Calculated properties

r2SCAN+U predicts that Cs2FeScO4 (F-43m) has a magnetic moment of 0.00 μB per atom.
HSEsol predicts that silicon(IV) sulfide (SiS2) (No. 62) has a calculated E_g of 2.79 eV.
r2SCAN predicts that thortveitite-type manganous pyrophosphate has a maximum local magnetic moment of 4.22 μ_B, a saturation magnetization of 0.00 T and an energy change from FM to the most stable non-FM ordering of -5 meV per magnetic atom.
PBEsol+DMFT at 1200 K with a fixed double counting predicts that Fe7As (I4/mmm) (double counting: fixed, kelvin: 1200) has a proportion of states on the magnetic ions at the poorer edge of the DMFT band gap, defined as 0 if the gap is absent or set by a broad band of 0.0 %.